Calculated properties

| Crystal | Space group | Theory | Formation energy [eV/atom] |
|---|---|---|---|
| HfZrCu₃ intermetallic | Cmcm, No. 63 | PBEsol | -0.14 |
| francium copper bromide (Fr₄CuBr₃) | Cmmm, No. 65 | HSE06 | -1.29 |